First-principles data

HSE06 hybrid DFT predicts that Br substituting for Se in free-standing monolayer 2H-WSe2 (remark: a lower bound, as the guest's own compounds aren't counted; not checked against measurements) has a ΔHf(q = 0), W-rich, Br referenced to its elemental solid of 0.96 eV and a ΔHf(q = 0), Se-rich, Br referenced to its elemental solid of 1.94 eV.

HSE06 hybrid DFT predicts that (Mo_S–V_S) pair, both in one S plane, in free-standing trigonal-prismatic (2H) monolayer MoS2 (remark: not checked against measurements) has a formation energy of the uncharged defect relative to body-centred cubic molybdenum and alpha-sulfur of 7.49 eV, an E^f(q = 0) at the Mo-rich limit of 4.57 eV and an E^f(q = 0) at the S-rich limit of 10.41 eV.

HSE06 hybrid DFT gives Ag substituting for S in free-standing monolayer 2H-WS2 (remark: not checked against measurements) a formation energy when neutral (from fcc Ag and α-S) of 3.69 eV.

rev-vdW-DF2 predicts that free-standing monolayer 2H-MoSe2 with N replacing Se next to a vacancy of Se in the opposite Se plane (remark: a lower bound, as the guest's own compounds aren't counted; not checked against measurements) has an E_form of the neutral defect, Mo-rich, N reference: N2 gas of 1.26 eV and an E_form of the neutral defect, Se-rich, N reference: N2 gas of 3.11 eV.

r2SCAN+rVV10 gives substitutional In at the B site with an adjacent H adatom in a freestanding h-BN monolayer (remark: depends on the cell's size; a lower bound, as the guest's own compounds aren't counted; not checked against measurements) a formation energy when neutral (B-rich, with In from solid In and H from H2 gas) of 5.34 eV and a formation energy when neutral (N-rich, with In from solid In and H from H2 gas) of 2.65 eV.

HSE06 hybrid DFT gives O on Te's site beside a vacancy of Te across the layer in free-standing monolayer 2H-MoTe2 (remark: a lower bound, as the guest's own compounds aren't counted; not checked against measurements) an E_form of the neutral defect, Mo-rich, O reference: O2 gas of -0.34 eV and an E_form of the neutral defect, Te-rich, O reference: O2 gas of 0.66 eV.